Simulation summary

Compound & System & Method & Remark & Energy of the transition state relative to the gas-phase reactant [eV] \\
\hline
the reaction CH3CH(CH3)OH* → CH3CH(CH2)OH* + H* on Mo(110) precovered with 3.6 PF3 per nm² & 1.12 nm² cell & optB88-vdW//rev-vdW-DF2 & the same calculation in rev-vdW-DF2 missed its lab check on clean surfaces' barriers; any barrier to entering the layer is left out & -0.83 \\
reaction Ru(MeCp)2* → Ru(cyclo[C(CH2)CHCHCHCH])(MeCp)* + H* on Ru(0001) precovered with 7.5 O per nm² & 1.59 nm² cell & optB88-vdW//rev-vdW-DF2 & the same calculation in rev-vdW-DF2 missed its lab check on clean surfaces' barriers; the barrier may be too high, as the path starts above the reactants' lowest state; any barrier to entering the layer is left out & -0.43 \\
reaction Rh(acac)(cod)* → Rh(cyclo[CH2CH2CHCHCH2CHCHCH])(acac)* + H* on Rh(111) precovered with 11.4 Al per nm² & 1.57 nm² cell, acac: acetylacetonate, cod: 1,5-cyclooctadiene & optB88-vdW//rev-vdW-DF2 & the same calculation in rev-vdW-DF2 missed its lab check on clean surfaces' barriers; the layer has a lower arrangement that the search missed; the search may have missed a lower arrangement of the layer & -2.99 \\
elementary step SiH$_3$OC(CH$_3$)(CHC(CH$_3$)(O))(ads) → acac(ads) + SiH$_3$(ads) on the Ir(100) surface & acac: acetylacetonate & rev-vdW-DF2 & this method missed its lab check; the path may rise further; it probably has a faster way to split; only an estimate, as no saddle converged; a reactant or product has no intact minimum; further bonds break past the saddle & -1.99 \\